Simulation summary

| formula | symmetry | case | functional | remark | lowest zone-centre optic mode frequency (negative when imaginary) [1/cm] |
|---|---|---|---|---|---|
| GeSi₃ | #160 | (0001) biaxial strain, ε = +1.5% | PET-OMat-S (machine-learned potential) | - | 95.50 |
| In7GaP6As2 | Pm | - | MACE-MPA-0+D3(BJ) (machine-learned potential) | - | 40.49 |
| MnZnS₂ | #164 | - | PET-OMat-S (machine-learned potential) | not the ground state | 55.00 |
| InAl₄ | #166 | - | PET-OMat-S (machine-learned potential) | - | 25.48 |
| Sr₂MoTiO₆ | #123 | - | PET-OMat-S (machine-learned potential) | - | -70.23 |
| beta-silicon nitride | #176 | under 8 GPa pressure | PET-MAD-S 1.6 (machine-learned potential) | - | 174.2 |
| PbFCl-type CaFCl | - | - | AM05 | - | 135.7 |
| SnSi₆C₄Ge₃ | #160 | - | MACE-MPA-0 (machine-learned potential) | - | 16.41 |